Simulation summary

r2SCAN+rVV10 run on amorphous Al2O3 surface with 7.2 F atoms per nm², reaction MoF6 → MoF5* + F*, cell footprint 1.11 nm² (remark: one patch of a glass that a learned potential made; the slab has a lower form) finished: Bader partial charge on the reacting Al atom in the transition-state structure = 2.61 e, Bader partial charge on the reacting O atom in the transition-state structure = -1.17 e, Bader partial charge on the reacting Mo atom in the transition-state structure = 3.14 e, Bader partial charge on the reacting F atom in the transition-state structure = -0.86 e